Simulation summary

compound, symmetry, functional, magnetization M [μ_B/atom]
Sr2RhIrO6, #12, r2SCAN meta-GGA, 0.00